Computed values

Q: What does r2SCAN give for a neutral vacant selenium site (Va_Se) in Cs₂Mn₃Se₄ in #72 (36-atom cell) (remark: not the ground state)?
A: The mean outward NN displacement Δr around the defect is -0.234 Å and the largest displacement of a host atom is 0.432 Å.